Computed values

With AM05, we obtain for PdNiCa (space group Imma, No. 74) a density of electronic states g(E) within roughly 0.2 eV on either side of the Fermi level of 0.750 states/eV per atom. Calculations on Al2Ga2N3Sb (space group Cmm2, No. 35) with r²SCAN yield a volume per atom of 14.6 A^3/atom. With PBEsol, we obtain for SrNa2SbH (space group P4/mmm, No. 123) (at the lattice parameters of Na2CaSbH) (remark: doubtful: the gap is so narrow that the bands may be crossed or inverted) a calculated Eg^dir of 1.014 eV. With PBEsol, we obtain for La2PdPt (space group Amm2) a volume per atom of 24.4 A^3/atom. With PET-OMAD-S (machine-learned potential), we obtain for ZnHf4GeC2 (space group P-6m2, No. 187) a Hill-averaged shear modulus GH of 79.75 GPa, a modulus of elasticity (Hill average) of 200.3 GPa, a stiffness matrix element C11 of 255.8 GPa, a stiffness matrix element C12 of 87.73 GPa, a stiffness matrix element C13 of 79.98 GPa and a stiffness matrix element C33 of 227.0 GPa. With MACE-MPA-0 (machine-learned potential), we obtain for Ag8Cr (space group I4/mmm, No. 139) a ΔEf of 0.11 eV atom⁻¹. Calculations on TaWAs2 (space group Imm2) with rSCAN (remark: doubtful: it includes the strain energy of another functional's geometry) yield a ΔEf of -0.28 eV atom⁻¹. Calculations on Cu4NbMg (space group F-43m, No. 216) with r2SCAN+SOC yield a volume per atom of 13.7 A^3/atom. Calculations on ordered W0.625Mo0.375 (space group Pm, No. 6) with HSE06 (remark: doubtful: it includes the strain energy of another functional's geometry) yield a ΔEf of 0.14 eV atom⁻¹. Calculations on HgZnCd2Be2S6 (space group Cm, No. 8) (+2.25% [100]/[010] shear strain) with r2SCAN+SOC yield an energy difference ΔE with respect to the unstrained lattice of 0.564 meV/atom and a shear stress component of 0.391 GPa. With LDA, we obtain for Rb2ZrBr6 (space group Fm-3m) (remark: doubtful: it includes the strain energy of another functional's geometry) a ΔEf of -1.91 eV atom⁻¹. Calculations on CrWTiC3 (space group P3m1, No. 156) with r²SCAN yield a ΔEf of -0.34 eV atom⁻¹. Calculations on Pd2CaAs3P (space group Imm2, No. 44) with HSE06 yield a ΔEf of -0.51 eV atom⁻¹. With MACE-MPA-0+D3(BJ) (machine-learned potential), we obtain for Sr2GeSiN4 (space group I-4, No. 82) a ΔEf of -1.05 eV atom⁻¹. With HSE06, we obtain for AlIn2Sc3N6 (space group Amm2, No. 38) a ΔEf of -1.07 eV atom⁻¹. Calculations on GaNiMo2 (space group F-43m, No. 216) with PBEsol (remark: without LO-TO splitting) yield a maximum zone-center phonon frequency (no LO-TO splitting) of 230 cm⁻¹.